Computed values

| compound | system | method | difference in zero-point energy between the transition state and the separated reactants [eV] | ZPE contribution to the overall reaction energy, from the separated reactants to the product [eV] |
|---|---|---|---|---|
| α-cristobalite SiO2(101) with 4.9 single silanols per nm² | reaction O-InMe2* + O3 → O-InMe(CH2-OOOH)* (oxidant's insertion; following O-H* + InMe3 → O-InMe2* + CH4; the grafted In is bonded to one O and one OH of the surface), 1.63 nm² cell | r²SCAN+rVV10 | -0.14 | 0.15 |